vdW-DF3-opt1 predicts that a (11-20)-oriented film of In4NP3 (around 10 angstroms thick, outermost phosphorus swapped out for antimony) has a valence band maximum below the vacuum level of 4.97 eV.

DFT (r2SCAN) gives the neutral Co_{Pd} defect in FeCoPdNi intermetallic in P4mm, #99 (supercell size: 32 atoms) an average DOS within approximately ±0.4 eV of the Fermi level of 0.808 states/eV per atom, a spin polarisation of the electronic states near the Fermi level of -66.48 %, a total spin moment ms of the cell of 49.44 μ_B and a max. atomic spin moment ms of 3.037 μ_B.

hybrid DFT (HSE06) predicts that Ag2In2STe3 in C2 has an average distance from Te to its 4 nearest neighbors of 2.810 Å.

hybrid DFT (HSE06) gives a (10-10) slab of Ga6P5As in P31m, #157 (17.4 Å thick film) a valence band maximum below the vacuum level of 5.62 eV.

hybrid DFT (HSE06) gives a (010) slab of PtSbSe in Pmn2_1, #31 (10.3 Å thick film) a work function of 4.40 eV.

DFT (r2SCAN) predicts that a neutral As-on-Sc antisite (next to 2 As, 1 S and 3 Te) in Sc8As3Te4S in R-3m (32-atom cell, from the pure elements) has a formation energy of 3.34 eV.

DFT (LDA) gives the neutral F_{i} defect in CoPbO6At in P312, #149 (supercell size: 27 atoms) a total spin moment ms of the cell of 1.008 μ_B and a max. atomic spin moment ms of 0.289 μ_B.

SevenNet-0 (machine-learned potential) predicts that Ni2CuIn in I4/mmm has a bulk modulus B0 of 155 GPa.

DFT (PBEsol) predicts that the neutral V_{In} defect (site 3 of 5) in In5GaP6 (indium gallium phosphide) in P3m1, #156 (supercell size: 36 atoms) (remark: doubtful) has a total spin moment ms of the cell of 0.149 μ_B and a max. atomic spin moment ms of 0.049 μ_B.

DFT (r2SCAN) gives the neutral P_{Al} defect (3-fold site) in Al2B2P3Sb in R3m, #160 (supercell size: 32 atoms) a theoretical HOMO-LUMO energy gap ΔEHL of 0.000 eV.

HISS gives NbPt2 intermetallic in Immm, #71 a theoretical band gap Eg of 0.00 eV.

HISS gives a (010) slab of Zr2TiN2 (zirconium titanium nitride) in C2/m, #12 (9.2 Å thick film) (remark: doubtful: it includes the strain energy of another functional's geometry) a γ_surf of 1.79 J m-2.

hybrid DFT (HSE06) predicts that Nb4MoNi in P4/mmm has an average DOS within approximately ±0.4 eV of the Fermi level of 0.762 states/eV per atom.

DFT (PBEsol) predicts that CuCd2GaTeS3 in Cm, #8 has a hole effective mass mh* harmonically averaged over directions of 0.224 m_0 and a mixing enthalpy with respect to I-42m CuCd2GaTe4 and I-42m CuCd2GaS4 of 26.85 meV atom⁻¹.

mBEEF gives ScZrNi2 intermetallic in Fm-3m, #225 an average DOS within approximately ±0.4 eV of the Fermi level of 0.826 states/eV per atom.

r2SCAN+rVV10 predicts that a neutral Pd-on-In antisite in MnPd6In in P4/mmm (32-atom cell) has an average DOS within approximately ±0.4 eV of the Fermi level of 0.805 states/eV per atom, a spin polarisation of the electronic states near the Fermi level of -13.19 %, a total spin moment ms of the cell of 20.58 μ_B and a max. atomic spin moment ms of 4.249 μ_B.